DFT results

TASK predicts that interstitial O atom in the vicinity of the a-HfO₂/a-In₃GaZn₂O₈ interface (layer: amorphous HfO₂, distance from interface 1: 5.9 Å, bonded atoms: 2 Hf + 1 O (charge +2), 3 Hf (charge -2)) (remark: one site in one model; one charge is only metastable; the same calculation in HSE06 missed its lab check) has a thermodynamic transition level ε(+1/0) relative to the valence band maximum of amorphous In₃GaZn₂O₈ of -2.55 eV.
HISS predicts that Al on In's site with added H near the interface of amorphous Al2O3 on amorphous In3GaZn2O8 (6.6 Å into the amorphous In3GaZn2O8 from interface 1) (remark: one site in one model; includes a wider rearrangement of the stack; the same calculation in HSE06 missed its lab check) has a thermodynamic transition level ε(+3/+1) relative to the valence band maximum of amorphous In₃GaZn₂O₈ of 1.22 eV.